Simulation summary

compound	symmetry	system	functional	remark	result
ordered W0.5Mo0.5SeTe	-	neutral tellurium-site vacancy in a sheet, 36-atom cell, from the pure elements	r²SCAN+SOC	doubtful: it includes the strain energy of another functional's geometry	formation energy 2.16 eV
hexagonal Sr2LaAg6	P6/mmm	-	SevenNet-0 (machine-learned potential)	-	bulk elastic modulus 49 GPa
Nb2Si3C5	P3m1	N substituting for C (site 3 of 5), 1 in 20	BEEF-vdW	-	substitution energy E_sub -1.66 eV
tetragonal Mg14AgIn	P4/mmm	neutral magnesium-site vacancy (site 3 of 5), 32-atom cell	HSEsol	-	electronic density of states near the Fermi level (within about 0.4 eV) 0.385 states/eV per atom
monoclinic Ca3Zn2Ga9	C2/m	mercury dopant on a gallium site (12-fold site), 1 in 18	DFT-r2SCAN	-	substitution energy E_sub 0.04 eV
tetragonal Cs2CuAuI6 (100)	I4/mmm	12.1 Å film	r²SCAN+D4	-	conduction band minimum below the vacuum level 4.99 eV
monoclinic nickel(II) pyrovanadate	C2/c	-	HSEsol	not the ground state	magnetic moment 0.36 μB per atom
rhombohedral SrRu2IrGa4	R-3m	nickel dopant on an iridium site, 1 in 4	DFT-r2SCAN	-	substitution energy E_sub 0.09 eV
MnNi5Zn6	Immm	-	PET-OMat-S (machine-learned potential)	without LO-TO splitting	highest-frequency Γ mode without LO–TO splitting 252 1/cm
monoclinic ordered GeS0.25Se0.75	Pm	neutral selenium interstitial, 32-atom cell	r²SCAN+rVV10	-	calculated ε(lowest unoccupied) − ε(highest occupied) 1.075 eV
trigonal ordered In0.125Ga0.375Al0.5Se	P3m1	lead dopant on a gallium site (site 3 of 3), 1 in 9	HSE06+D3(BJ)	doubtful	calculated largest energy gap near the Fermi level 0.766 eV; net spin magnetization integrated over the cell 1 μB
Ca2RhPdSn4	Amm2	neutral Rh-on-Sn antisite (next to 5 Ca, 2 Pd, 1 Rh and 4 Sn), 32-atom cell	DFT-PBEsol	-	electronic density of states near the Fermi level (within about 0.4 eV) 0.430 states/eV per atom
RbVCl6	C2/m	-	TM	doubtful	directional harmonic mean hole mass ⟨1/mh*⟩⁻¹ 3.620 mₑ
orthorhombic InGaNAs	Pmm2	neutral gallium-site vacancy, 32-atom cell, from the pure elements	DFT-PBEsol	-	formation energy 1.24 eV
tetragonal Al2TeSe4	I4/m	-	DFT-HSE06	-	bulk elastic modulus 18 GPa
Zr3C2O	C2/m	-	DFT-r2SCAN	-	minimum interatomic distance 2.276 angstrom
Sc2Hf3N4	P-3m1	(10-10) surface, 11.0 Å film	r²SCAN+SOC	-	electronic density of states near the Fermi level (within about 0.2 eV) 0.400 states/eV per atom
hexagonal Ti2GaN	P63/mmc	indium dopant on a titanium site, 25% In	rev-vdW-DF2	-	electronic density of states near the Fermi level (within about 0.4 eV) 0.418 states/eV per atom
tetragonal Y2Co2Zn	P4/mbm	neutral cobalt-on-yttrium antisite, 30-atom cell	DFT-HSE06	-	electronic density of states near the Fermi level (within about 0.4 eV) 0.502 states/eV per atom; spin polarisation near the Fermi level -14.88 %; net spin magnetization integrated over the cell 14.92 μB; maximum local spin moment 2.149 μB
triclinic CuFeBr3I	P1	-	DFT-r2SCAN	-	a-axis lattice constant 5.849 angstrom; lattice parameter b 5.959 angstrom; c lattice constant 6.783 angstrom
trigonal ordered Mg0.5Cd0.5S	P3m1	neutral magnesium-site vacancy (site 2 of 3), 48-atom cell	DFT-r2SCAN	-	mean outward NN displacement Δr around the defect 0.038 angstrom; maximum change in position of a host atom 0.208 angstrom
orthorhombic Pb4SnSe2Te3	Imm2	-	DFT-r2SCAN	doubtful	directional harmonic mean hole mass ⟨1/mh*⟩⁻¹ 0.109 mₑ
HfS2Br2	-	Te substituting for S (site 2 of 2) in a sheet, 1 in 12	DFT-r2SCAN	-	calculated largest energy gap near the Fermi level 1.896 eV; calculated ε(lowest unoccupied) − ε(highest occupied) 1.896 eV
monoclinic Cd5HgSe5Te	Cm	silver dopant on a cadmium site (site 5 of 5), 1 in 15	DFT-r2SCAN	-	a-axis lattice constant 16.24 angstrom; lattice parameter b 4.387 angstrom; c lattice constant 10.43 angstrom; mean dopant–neighbour distance over the 4 closest atoms 2.647 angstrom; atomic volume change ΔΩ/Ω0 -0.581 %